Computed values

compound & space group & system & functional & remark & result \\
\hline
D022 TaAl$_3$ & - & - & r²SCAN+rVV10 & - & average DOS within approximately ±0.4 eV of the Fermi level 0.165 states/eV per atom \\
Sr2Pt4Ga3Bi & C222 & - & GGA-PBEsol & - & average DOS within approximately ±0.4 eV of the Fermi level 0.452 states/eV per atom \\
RbEuO$_2$ & R-3m & neutral Rb vacancy ($\mathrm{V_{Rb}}$), 28-atom supercell & r²SCAN & - & average DOS within approximately ±0.4 eV of the Fermi level 0.378 states/eV per atom; near-E$_F$ spin polarization 100 %; M$_{tot}$ per cell 41 μB; highest spin magnetic moment among all atomic sites 5.900 μB \\
MgAgLa$_4$HgSn & Pmmm & - & HISS & - & average DOS within approximately ±0.4 eV of the Fermi level 0.729 states/eV per atom; highest zone-center phonon frequency of the computed cell 199.1 cm⁻¹ \\
CaLaPt$_4$In$_2$ & P-6m2 & substitutional Pd impurity at the Pt site ($\mathrm{Pd_{Pt}}$) (next to 3 Ca, 3 In, 1 La and 4 Pt), 1 out of 16 & HSE & - & average DOS within approximately ±0.4 eV of the Fermi level 0.358 states/eV per atom \\
CaIrO$_3$ & P6$_3$22 & substitutional Rh impurity at the Ir site ($\mathrm{Rh_{Ir}}$), 1 out of 6 & GGA-PBEsol & - & average DOS within approximately ±0.4 eV of the Fermi level 0.420 states/eV per atom \\
Mg$_2$TiGa & P4/mmm & substitutional Mo impurity at the Ti site ($\mathrm{Mo_{Ti}}$), 1 out of 8 & HSE & - & average DOS within approximately ±0.4 eV of the Fermi level 0.381 states/eV per atom \\
Nb3MoS7Se & R3m & neutral S vacancy (site 1 of 7), 36-atom cell & HSE & - & average DOS within approximately ±0.4 eV of the Fermi level 0.517 states/eV per atom \\
Ca$_3$InO & Pm-3m & substitutional Na impurity at the Ca site ($\mathrm{Na_{Ca}}$), 16.7% Na-doped & GGA-PBEsol & - & average DOS within approximately ±0.4 eV of the Fermi level 0.496 states/eV per atom \\
Ba2Mg3Al & R-3m & Pb substituting for Al, 1 in 4 & SCAN & - & average DOS within approximately ±0.4 eV of the Fermi level 0.755 states/eV per atom \\
Y$_4$Ag$_3$Ga & R-3m & - & HISS & - & average DOS within approximately ±0.4 eV of the Fermi level 0.542 states/eV per atom \\
Pt2Ag & I41/amd & - & HSE & doubtful & average DOS within approximately ±0.4 eV of the Fermi level 0.260 states/eV per atom \\